DFT results

| Crystal | System | Functional | Remark | Result |
|---|---|---|---|---|
| the aqueous cleavage of the Si-O bond of SiF2-O in the ring SiF2O(SiH2O)4 (a cluster model of SiO2) by F⁻ | 3 further explicit waters, etchant at 1 mol/L, associative path | PBE0-D3(BJ)/SMD//B3LYP-D4 | this method missed its lab check | maximum Gibbs energy rise from the reactants or any minimum to a later transition state at 25 °C 45.5 kJ/mol; log10 k (Eyring, per bond, k in s⁻¹, 25 °C, 1 M etchant) 4.8 |
| SiH(OH)2-GeH3 + H2O2 reaction in water (Si–Ge bond oxidation, cluster model of SiGe) | stepwise oxidative pathway, 1 M etchant, 3 added explicit waters | LC-ωPBE-D3(BJ)/SMD//B3LYP-D4 | this method missed its lab check; ωB97M-V's barriers for Ge and SiGe are far above those from measured etch rates | maximum Gibbs energy rise from the reactants or any minimum to a later transition state at 25 °C 116.8 kJ/mol; log10 k (Eyring, per bond, k in s⁻¹, 25 °C, 1 M etchant) -7.7 |
| the aqueous cleavage of the Ge-H bond of Ge(GeH3)2(OH)-H (a cluster model of germanium) by F⁻ | 3 further explicit waters, etchant at 1 mol/L, a second alternative to the lowest path found, direct path with no adduct | ωB97M-V/SMD//B3LYP-D4 | this method missed its lab check; ωB97M-V's barriers for Ge and SiGe are far above those from measured etch rates | maximum Gibbs energy rise from the reactants or any minimum to a later transition state at 25 °C 152.0 kJ/mol |
| Ga–N bond cleavage in Ga(OH)2(H2O)-NHGa(OH)2(H2O) (a cluster model of GaN) by H3PO4 in aqueous solution | extra explicit waters: 3, etchant: 1 M, path: new group binds to the metal first | ωB97M-V/SMD//B3LYP-D4 | this method missed its lab check; the metal has fewer neighbors than in many solids, so may react far more easily than its film; the metal may hold too few waters; ωB97M-V's barriers on metals are below measured ones; forms with a further bridge, which can be much lower, were left out | maximum Gibbs energy rise from the reactants or any minimum to a later transition state at 25 °C 69.5 kJ/mol; log10 k (Eyring, per bond, k in s⁻¹, 25 °C, 1 M etchant) 0.6 |
| B–O bond rupture in the monoanion [BF2(OH)-OH]⁻ on reaction with HF in aqueous medium | dissociative route in 1 M etchant with 3 extra explicit solvent waters | DLPNO-CCSD(T)/CBS//B3LYP-D4 plus ωB97M-V/SMD solvation | this method missed its lab check; rough, as its top isn't a saddle | maximum Gibbs energy rise from the reactants or any minimum to a later transition state at 25 °C 62.6 kJ/mol; log10 k (Eyring, per bond, k in s⁻¹, 25 °C, 1 M etchant) 1.8 |
| attack by H2O2, with retention of its O–O bond, that ruptures the Ge–O bond of a Ge(OH)3-OGeH3 cluster representing GeO2 in aqueous medium | 3 additional explicit water molecules, 1 M etchant, associative mechanism | LC-ωPBE-D3(BJ)/SMD//B3LYP-D4 | this method missed its lab check | maximum Gibbs energy rise from the reactants or any minimum to a later transition state at 25 °C 58.9 kJ/mol; log10 k (Eyring, per bond, k in s⁻¹, 25 °C, 1 M etchant) 2.5 |
| Si-H scission by F⁻ (aq., Si(SiH3)(OH)2-H cluster for Si) | 3 additional explicit water molecules, 1 M etchant, associative mechanism | ωB97M-V/C-PCM//B3LYP-D4 | this method missed its lab check | maximum Gibbs energy rise from the reactants or any minimum to a later transition state at 25 °C 57.5 kJ/mol; log10 k (Eyring, per bond, k in s⁻¹, 25 °C, 1 M etchant) 2.7 |
| aqueous cleavage of the Si-N bond of Si(NH2)2(OH)-NHSiH3 (a cluster model of silicon nitride) by water (helped by NH4⁺) | 3 additional explicit water molecules, 1 M etchant, associative mechanism | LC-ωPBE-D3(BJ)/SMD//B3LYP-D4 | this method missed its lab check; ωB97M-V's Si-N barriers are far below those from measured etch rates | maximum Gibbs energy rise from the reactants or any minimum to a later transition state at 25 °C 44.2 kJ/mol; log10 k (Eyring, per bond, k in s⁻¹, 25 °C, 1 M etchant) 5.1 |
| the aqueous cleavage of the Si-N bond of Si(OH)3-NHSiH3 (a cluster model of silicon nitride) by HCl | 3 further explicit waters, etchant at 1 mol/L, its parts already together, an alternative to the lowest path found, direct path with no adduct | LC-ωPBE-D3(BJ)/SMD//B3LYP-D4 | this method missed its lab check; ωB97M-V's Si-N barriers are far below those from measured etch rates | maximum Gibbs energy rise from the reactants or any minimum to a later transition state at 25 °C 52.7 kJ/mol |
| aqueous cleavage of the Si-O bond of Si(OH)3-OB(OH)3⁻ (a cluster model of borosilicate glass) by HF with H3O⁺ | with 3 extra water molecules treated explicitly, 1 mol L⁻¹ preassembled etchant, via an associative pathway | LC-ωPBE-D3(BJ)/SMD//B3LYP-D4 | this method missed its lab check | maximum Gibbs energy rise from the reactants or any minimum to a later transition state at 25 °C 51.0 kJ/mol; log10 k (Eyring, per bond, k in s⁻¹, 25 °C, 1 M preassociated etchant) 3.9 |
| aqueous-phase acidic hydrolysis of the silicon–nitrogen bond by H3O⁺ in silicon nitride modeled as the Si(NH2)2F-N(SiH3)2 cluster | 3 additional explicit water molecules, 1 M etchant, associative mechanism | r2SCAN-D4/SMD//B3LYP-D4 | this method missed its lab check; probably overstates the barrier, as another protonated group would leave first; ωB97M-V's Si-N barriers are far below those from measured etch rates | maximum Gibbs energy rise from the reactants or any minimum to a later transition state at 25 °C 36.2 kJ/mol; log10 k (Eyring, per bond, k in s⁻¹, 25 °C, 1 M etchant) 6.5 |
| Si–C bond cleavage in the SiC or SiCO cluster model Si(OH)3-CH2SiH3 by OH⁻ in aqueous solution | 6 additional explicit water molecules, 1 M etchant, associative mechanism | r2SCAN-D4/SMD//B3LYP-D4 | this method missed its lab check; B3LYP-D4 and ωB97M-V disagree, so the saddle may be misplaced | maximum Gibbs energy rise from the reactants or any minimum to a later transition state at 25 °C 114.0 kJ/mol; log10 k (Eyring, per bond, k in s⁻¹, 25 °C, 1 M etchant) -7.2 |
| ZrO2 etching by aqueous HF2⁻ plus NH4⁺ (cluster Zr(OH)3-OZr(OH)3, Zr-O bond broken) | 1 M pre-complexed etchant, +3 explicit H2O, new metal-ligand bond forms first | r2SCAN-D4/SMD//B3LYP-D4 | this method missed its lab check; rough, as its top isn't a saddle; the metal has fewer neighbors than in many solids, so may react far more easily than its film; the metal may hold too few waters; ωB97M-V's barriers on metals are below measured ones; forms with a further bridge, which can be much lower, were left out | maximum Gibbs energy rise from the reactants or any minimum to a later transition state at 25 °C 47.6 kJ/mol; log10 k (Eyring, per bond, k in s⁻¹, 25 °C, 1 M preassociated etchant) 4.4 |
| the aqueous cleavage of the Zr-O bond of ZrF3-OZr(OH)3 (a cluster model of ZrO2) by OH⁻ | 3 further explicit waters, etchant at 1 mol/L, hydrolysis | PBE0-D3(BJ)/SMD//B3LYP-D4 | this method missed its lab check; the metal has fewer neighbors than in many solids, so may react far more easily than its film; the metal may hold too few waters; ωB97M-V's barriers on metals are below measured ones; forms with a further bridge, which can be much lower, were left out | maximum Gibbs energy rise from the reactants or any minimum to a later transition state at 25 °C 55.2 kJ/mol; log10 k (Eyring, per bond, k in s⁻¹, 25 °C, 1 M etchant) 3.1 |
| the aqueous cleavage of the Si-Br bond of Si(SiH3)3-Br (a cluster model of silicon after a halogen's etch) by HO2⁻ (keeping its O-O bond) | 3 further explicit waters, etchant at 1 mol/L, associative path | ωB97M-V/C-PCM//B3LYP-D4 | this method missed its lab check; rough, as its top isn't a saddle | maximum Gibbs energy rise from the reactants or any minimum to a later transition state at 25 °C 27.5 kJ/mol; log10 k (Eyring, per bond, k in s⁻¹, 25 °C, 1 M etchant) 8.0 |
| aqueous oxidation of the Si-H bond of Si(OSiH3)2(SiH3)-H (a cluster model of silicon's native oxide) by H2O2 | stepwise oxidative pathway, 1 M etchant, 3 added explicit waters | PBE0-D3(BJ)/SMD//B3LYP-D4 | this method missed its lab check | maximum Gibbs energy rise from the reactants or any minimum to a later transition state at 25 °C 93.6 kJ/mol; log10 k (Eyring, per bond, k in s⁻¹, 25 °C, 1 M etchant) -3.6 |
| SiH2F-H + H2O2 reaction (Si–H oxidation, aqueous) | stepwise oxidative pathway, 1 M etchant, 3 added explicit waters | ωB97M-V/C-PCM//B3LYP-D4 | this method missed its lab check | maximum Gibbs energy rise from the reactants or any minimum to a later transition state at 25 °C 101.4 kJ/mol; log10 k (Eyring, per bond, k in s⁻¹, 25 °C, 1 M etchant) -5.0 |
| aqueous hydrolysis of the silicon model compound Si(OH)3-SiH3 at the Si-Si bond | associative mechanism, in pure water, 3 extra water molecules treated explicitly | DLPNO-CCSD(T)/CBS//B3LYP-D4 plus ωB97M-V/SMD solvation | this method missed its lab check | maximum Gibbs energy rise from the reactants or any minimum to a later transition state at 25 °C 111.8 kJ/mol; log10 k (Eyring, per bond, k in s⁻¹, 25 °C, pure water) -6.8 |
| breaking of the Hf-O bond by HCl(aq) in hafnium silicate modeled as the cluster Hf(OH)3-OSi(OH)3 | 1 M pre-complexed etchant, +3 explicit H2O, new metal-ligand bond forms first | LC-ωPBE-D3(BJ)/SMD//B3LYP-D4 | this method missed its lab check; rough, as its top isn't a saddle; the metal has fewer neighbors than in many solids, so may react far more easily than its film; the metal may hold too few waters; ωB97M-V's barriers on metals are below measured ones; forms with a further bridge, which can be much lower, were left out | maximum Gibbs energy rise from the reactants or any minimum to a later transition state at 25 °C 71.3 kJ/mol; log10 k (Eyring, per bond, k in s⁻¹, 25 °C, 1 M preassociated etchant) 0.3 |
| the aqueous cleavage of the Si-Si bond of Si(SiH3)F2-SiH3 (a cluster model of silicon) by acid hydrolysis with H3O⁺ | 3 further explicit waters, etchant at 1 mol/L, direct path with no adduct | ωB97M-V/SMD//B3LYP-D4 | this method missed its lab check; probably too high, as the hydronium must stay beside the bond | maximum Gibbs energy rise from the reactants or any minimum to a later transition state at 25 °C 150.3 kJ/mol; log10 k (Eyring, per bond, k in s⁻¹, 25 °C, 1 M etchant) -13.5; log10 of the dilute-limit bimolecular TST rate constant per bond in M⁻¹ s⁻¹ at 25 °C -13.5 |
| Ge(SiH3)(OH)2-SiH3 + H2O2 reaction in water (Ge–Si bond oxidation, cluster model of SiGe) | 1 M etchant, 6 extra explicit solvent waters, competing path to the lowest found, oxidation in multiple steps | r2SCAN-D4/SMD//B3LYP-D4 | this method missed its lab check; ωB97M-V's barriers for Ge and SiGe are far above those from measured etch rates | maximum Gibbs energy rise from the reactants or any minimum to a later transition state at 25 °C 65.1 kJ/mol |
| the aqueous oxidation of the Ge-H bond of GeH(GeH3)(OH)-H (a cluster model of germanium) by HO2⁻ | 3 further explicit waters, etchant at 1 mol/L, multistep oxidation | ωB97M-V/SMD//B3LYP-D4 | this method missed its lab check; probably too high, as this functional overestimates saddles with a long O-O bond; ωB97M-V's barriers for Ge and SiGe are far above those from measured etch rates | maximum Gibbs energy rise from the reactants or any minimum to a later transition state at 25 °C 112.1 kJ/mol; log10 k (Eyring, per bond, k in s⁻¹, 25 °C, 1 M etchant) -6.8; log10 of the dilute-limit bimolecular TST rate constant per bond in M⁻¹ s⁻¹ at 25 °C -6.8 |
| Al–Sb bond cleavage in Al(OH)2(H2O)-SbH2 (a cluster model of AlSb) by HBr in aqueous solution | 3 extra explicit H2O, preassociated etchant at 1 mol/L, alternative to the lowest path found, direct route, no adduct | r2SCAN-D4/SMD//B3LYP-D4 | this method missed its lab check; the metal has fewer neighbors than in many solids, so may react far more easily than its film; the metal may hold too few waters; ωB97M-V's barriers on metals are below measured ones | maximum Gibbs energy rise from the reactants or any minimum to a later transition state at 25 °C 48.7 kJ/mol |
| aqueous Si(SiH3)2(OH)-SiH3 + H2O reaction assisted by H3PO4 (Si–Si cleavage in a cluster model of silicon) | with 3 extra explicit water molecules and 1 M etchant, via an associative route other than the lowest route identified | PBE0-D3(BJ)/SMD//B3LYP-D4 | this method missed its lab check; a structure keeps a stray imaginary mode | maximum Gibbs energy rise from the reactants or any minimum to a later transition state at 25 °C 123.1 kJ/mol |
| wet chemical oxidation of the Si-Si bond in silicon (cluster model SiH2(OH)-Si(SiH3)3) by aqueous HO2⁻ | stepwise oxidative pathway, 1 M etchant, 3 added explicit waters | ωB97M-V/SMD//B3LYP-D4 | this method missed its lab check | maximum Gibbs energy rise from the reactants or any minimum to a later transition state at 25 °C 33.6 kJ/mol; log10 k (Eyring, per bond, k in s⁻¹, 25 °C, 1 M etchant) 6.9; log10 of the dilute-limit bimolecular TST rate constant per bond in M⁻¹ s⁻¹ at 25 °C 9.7 |
| Si-N hydrolysis of Si(OSiH3)3-NHSiH3 (SiON cluster model) by H2O(l) | associative mechanism, in pure water, 3 extra water molecules treated explicitly | ωB97M-V/C-PCM//B3LYP-D4 | this method missed its lab check; ωB97M-V's Si-N barriers are far below those from measured etch rates | maximum Gibbs energy rise from the reactants or any minimum to a later transition state at 25 °C 91.2 kJ/mol; log10 k (Eyring, per bond, k in s⁻¹, 25 °C, pure water) -3.2 |
| wet-etch step in which aqueous H3PO4 breaks the Si-O bond of SiH(OH)2-OSiH3 (a cluster representing HSQ) | 3 additional explicit water molecules, 1 M etchant, associative mechanism | ωB97M-V/C-PCM//B3LYP-D4 | this method missed its lab check | maximum Gibbs energy rise from the reactants or any minimum to a later transition state at 25 °C 68.1 kJ/mol; log10 k (Eyring, per bond, k in s⁻¹, 25 °C, 1 M etchant) 0.9 |
| hydrolytic Si–N scission by liquid H2O in a Si(NHSiH3)2(OH)-NHSiH3 cluster representing silicon nitride | +3 explicit H2O, pure H2O, direct, no adduct | PBE0-D3(BJ)/SMD//B3LYP-D4 | this method missed its lab check; ωB97M-V's Si-N barriers are far below those from measured etch rates | maximum Gibbs energy rise from the reactants or any minimum to a later transition state at 25 °C 100.4 kJ/mol; log10 k (Eyring, per bond, k in s⁻¹, 25 °C, pure water) -4.8 |
| the aqueous cleavage of the Si-N bond of Si(NHSiH3)3-NH2 (a cluster model of silicon nitride) by HF with H3PO4 | 3 further explicit waters, etchant at 1 mol/L, its parts already together, associative path | ωB97M-V/C-PCM//B3LYP-D4 | this method missed its lab check; ωB97M-V's Si-N barriers are far below those from measured etch rates | overall free-energy barrier ΔG‡ (25 °C, largest climb from the reactants or any earlier minimum, even an off-pathway one) 68.3 kJ/mol; log10 k (Eyring, per bond, k in s⁻¹, 25 °C, 1 M preassociated etchant) 0.8 |
| aqueous reaction Si(NH2)F2-NHSiH3 + HF + H3O⁺ (Si–N cleavage, silicon nitride cluster model) | with 3 extra water molecules treated explicitly, 1 mol L⁻¹ preassembled etchant, via an associative pathway | ωB97M-V/SMD//B3LYP-D4 | this method missed its lab check; probably overstates the barrier, as another protonated group would leave first; ωB97M-V's Si-N barriers are far below those from measured etch rates | overall free-energy barrier ΔG‡ (25 °C, largest climb from the reactants or any earlier minimum, even an off-pathway one) 50.1 kJ/mol; log10 k (Eyring, per bond, k in s⁻¹, 25 °C, 1 M preassociated etchant) 4.0 |
| aqueous cleavage of the Si-O bond of Si(CH3)(OCH3)(CH2OC(O)(C(CH3)(=CH2)))-OCH3 by OH⁻ | 3 additional explicit water molecules, 1 M etchant, associative mechanism | ωB97M-V/SMD//B3LYP-D4 | this method missed its lab check | maximum Gibbs energy rise from the reactants or any minimum to a later transition state at 25 °C 54.9 kJ/mol; log10 k (Eyring, per bond, k in s⁻¹, 25 °C, 1 M etchant) 3.2; log10 of the dilute-limit bimolecular TST rate constant per bond in M⁻¹ s⁻¹ at 25 °C 3.2 |
| reaction of the HF2⁻ anion with GeH(SiH3)F–SiH3 (model compound for SiGe) that cleaves the Ge–Si linkage in water | 3 additional explicit water molecules, 1 M etchant, associative mechanism | ωB97M-V/C-PCM//B3LYP-D4 | this method missed its lab check; rough, as its top isn't a saddle; ωB97M-V's barriers for Ge and SiGe are far above those from measured etch rates | maximum Gibbs energy rise from the reactants or any minimum to a later transition state at 25 °C 144.4 kJ/mol; log10 k (Eyring, per bond, k in s⁻¹, 25 °C, 1 M etchant) -12.5 |